Computed values

[RPBE + harmonic transition-state theory on rescaled r2SCAN geometries and vibrations] NiAl (Pm-3m), H migration by the interstitial mechanism, no tunneling (remark: not checked against measurements): log10 diffusivity (m²/s, T = 100 °C) = -13.1, log10 diffusivity (m²/s, T = 400 °C) = -10.0, log10 diffusivity (m²/s, T = 800 °C) = -8.6, effective activation energy of diffusivity, −k_B d(ln D)/d(1/T), at 400 °C = 0.51 eV, log10 of the diffusion pre-exponential factor D_0 (m²/s) at 400 °C = -6.2
[r2SCAN+rVV10] polar orthorhombic HfO₂ (space group 29) with a cation-site Si fraction of 6.25%, (111) film, 0% biaxial strain, Hf₃₀Si₂O₆₄ SQS cell, homogeneous polarization switching via the tetragonal phase (remark: the tetragonal structure is distorted): average volume per cation in the transition-state structure = 33.28 Å^3, calculated VBM–CBM gap (at the transition state) = 4.83 eV
[rev-vdW-DF2] MoO(OH)Cl₂ adsorbed on Si-terminated t-MoSi₂(112): r_max(Mo–O), adsorbate-internal bonds = 2.33 Å, O-H bond length of the adsorbed species = 0.99 Å
[transition-state theory on rev-vdW-DF2//r2SCAN+rVV10 (no better than guessing on published processes)] H-terminated Si(100)-(2×1) (one H per dimer atom) vs. a-SiO₂ (4.1 OH/nm²), initial uptake of tricarbonyl(trimethylenemethane)ruthenium after the inhibitor butylphosphonic acid (100 Pa; a layer with a one-molecule gap in each cell wherever it stays), under 10 Pa of precursor (remark: this method missed its lab check on sticking probabilities; first steps on ideal surfaces, not a film's selectivity; one patch of a glass that a learned potential made; the reference surface relaxed to a lower form; the slab has a lower form; this approach missed its lab check on selectivity; uptake on H-terminated Si is rough; uptake on SiO2 may be too high): log₁₀[r_uptake(H-terminated Si)/r_uptake(SiO₂)] at 150 °C = 1.6, log₁₀[r_uptake(H-terminated Si)/r_uptake(SiO₂)] at 250 °C = 1.8
[r2SCAN with a full core hole] amorphous In-Zn mixed oxide with a molar In-to-Zn ratio of 1:1, O atom (neighbours Zn at 1.97 Å (which has 4 O), In at 2.12 Å (6 O), In at 2.16 Å (6 O), Zn at 2.22 Å (5 O)), no defects, quench #2, broadening = 1 eV, energy calibrated to expt. ZnO peak (remark: such values missed their lab check; a learned potential made the glass): E_onset (O K-edge, σ = 0.25 Mb) = 531.77 eV, centroid energy of the O K-edge absorption spectrum between 528 and 548 eV = 538.23 eV, energy position of peak 1 of 2 in the O K-edge X-ray absorption near-edge structure = 533.8 eV, O K-edge XAS peak position (peak 2 of 2) = 538.7 eV
[PBEsol] (Y, Nb) co-doped CaTiO₃ perovskite (1 Y and 1 Nb on Ti sites per 8 f.u.), most stable configuration found, fully relaxed, P1 symmetry, pseudocubic a ≤ b ≤ c, clamped single-domain values at 0 K (remark: the same calculation in r2SCAN+rVV10 missed its lab check; the cell is polar, so this may be a frozen ferroelectric's response; r2SCAN+rVV10 overestimates undoped CaTiO3's permittivity): orientationally averaged static dielectric constant = 134, static dielectric constant ε_0 in the a direction = 196, static relative permittivity along the b axis = 118, c-axis static κ = 88.6
[transition-state theory on HSE06-D3(BJ)//r2SCAN+rVV10] amorphous Si₃N₄, surface groups: 4.3 NH₂/nm² + 4.3 NH/nm², reaction N-H* + Mo(NtBu)2(NMe2)2 → N-Mo(NtBu)2(NMe2)* + HNMe2 (Mo(NtBu)2(NMe2)2 = bis(tert-butylimido)bis(dimethylamido)molybdenum) at a full inhibitor layer of butanal (bound by butanal → C4H8O*; 0.9 per nm²), 1.16 nm² surface unit cell, gas-phase pressure of 10 Pa (remark: not checked against measurements; crowded by its periodic images; its edge-sharing tetrahedra may be unusually reactive; one patch of a glass that a learned potential made; the slab has a lower form; with estimated vibrations): Arrhenius activation energy at 250 °C, relative to the adsorbed state = 0.74 eV, common logarithm of the forward reaction rate coefficient (per second, from the adsorbed state) at 250 °C = 4.3
[rev-vdW-DF2] HI(ads) on Br-precovered Mo(110) with an Br areal density of 6.2 × 10^14 cm⁻², lateral cell area: 1.12 nm² (remark: this method missed its lab check on clean surfaces): binding energy to the surface (negative if bound) = -0.63 eV
[PBEsol + Boltzmann transport with a constant relaxation time] Sc₄BCl₆ (Pbam), after r2SCAN structural relaxation, unit cell with c < a < b (remark: the same calculation in r2SCAN missed its lab check on Hall coefficients for a constant mean free path; so anisotropic that a polycrystal's value can lie far from the mean): ordinary Hall coefficient for B ∥ a and ω_cτ ≪ 1 at 295 K (R_H < 0 for electrons) = -12.5 ×10⁻¹⁰ m³/C, normal Hall coefficient at 295 K (low field along b, negative for n-type conduction) = -12.5 ×10⁻¹⁰ m³/C, ordinary Hall resistivity per unit field ρ_H/B at 295 K for weak B along c (negative for electron-like conduction) = -59.9 ×10⁻¹⁰ m³/C, low-field ordinary Hall constant at 295 K, averaged over field directions (positive if hole-like) = -28.3 ×10⁻¹⁰ m³/C
[r2SCAN+rVV10] HfSiO₄ in the amorphous state, reaction Hf-O + HCl → Hf-Cl + H-O of one molecule with one Hf-O bond, averaged over 3 representative bonds (remark: this method missed its lab check on reaction energies; a learned potential made the glass; the search is unsure in glasses with a metal; many such bonds gave no path; at some sites the attacked bond doesn't fully break): product-state energy with the free molecule plus empty glass as the zero of energy (negative = more stable) = 0.51 eV
[r²SCAN] amorphous In-Ga mixed oxide with a molar In-to-Ga ratio of 1:1, O atom (bonded to 2 In and 2 Ga; 2.69 Å from the defect) at an O vacancy (charge 0; the missing O was bonded to 1 In and 3 Ga; nearest metals In at 1.5 Å, Ga at 1.6 Å, Ga at 2.7 Å, Ga at 2.7 Å and Ga at 3.1 Å) (remark: not checked against measurements; a learned potential made the glass; includes a lasting rearrangement of the glass; with the core hole its sign may differ): initial-state ΔBE(O 1s) vs. the O mean in the defect-free film = 0.17 eV, initial-state O 1s core-level shift (CLS) from the same atom's binding energy in the pristine structure = 0.07 eV
[HSE06] normal As-As bond close to the interface between Al₂O₃ and the As-terminated In₀.₅Ga₀.₅As(001) surface, 1.2 Å into the In0.5Ga0.5As from interface 2, the lower As-terminated (001) face of In0.5Ga0.5As against Al2O3, total charge 0, reaction: As-As + H2O → As-OH + H-As (remark: one path at one site in one model; an end point may not be fully relaxed; the path dips below its start; not checked against measurements): E_IS − E(site⁰) − E(H₂O, gas) = 0.03 eV
[r2SCAN-D4//ωB97X-D3(BJ)] gaseous AuF2, name: gold difluoride (remark: not checked against measurements; an electronic state is unsure): anion vertical detachment energy = 4.15 eV
[r2SCAN ΔSCF on HSE06 geometries] Si₃N₄/Al₀.₂₅Ga₀.₇₅N (polar faces), Ga atom (bonded to 1 H at 1.61 Å and 3 N at 1.96 to 1.98 Å; 0.6 Å into the Al0.25Ga0.75N from the interface at the metal face (0001) of Al0.25Ga0.75N) in a stack (remark: atoms' shifts narrowly missed their lab check; one small model of the interface): Ga 2p binding energy shift relative to the average inside the Al₀.₂₅Ga₀.₇₅N layer = -0.09 eV
[LAK with a full core hole on r2SCAN geometries] amorphous InGaZnO_x (In/Ga/Zn molar ratio 4/1/1), O atom (neighbours Ga at 1.85 Å (which has 4 O), In at 2.16 Å (6 O), In at 2.16 Å (5 O); 2.09 Å from the defect) at an O vacancy (charge +2; the missing O was bonded to 2 In and 1 Ga; nearest metals In at 2.1 Å, In at 2.2 Å, Ga at 2.2 Å, In at 3.2 Å and In at 3.9 Å), 1 eV line broadening, absolute energy scale set by the measured peak of ZnO (remark: not checked against measurements; a learned potential made the glass): O K-edge XANES peak height (absolute cross section, peak 1 of 5) = 1.39 Mb, σ_abs at O K-edge peak 2 of 5 = 0.62 Mb, maximum cross-section of the 3rd of 5 peaks in the O K-edge absorption spectrum = 0.63 Mb, O K-edge absorption cross section at the 4th of 5 peaks = 0.35 Mb, O K-edge absorption cross section at the 5th of 5 peaks = 0.35 Mb
[HSE06 on r2SCAN geometries] low-density non-crystalline InGaZnO₄ (mass density 5.24 g/cm³), O atom (bonded to 2 Ga and 1 Zn; to 1 In and 2 Ga without the defect; 2.89 Å from the defect) at interstitial H (charge -1; as a hydroxyl; nearest metals Zn at 2.5 Å, In at 2.5 Å, In at 2.6 Å, Zn at 2.6 Å and In at 3.6 Å) (remark: such values missed their lab check; a learned potential made the glass; metals trap two of the electrons, and in HSE06 such forms are almost never as stable as charge +1; includes a lasting rearrangement of the glass): oxygen-17 quadrupolar coupling C_Q = 5.54 MHz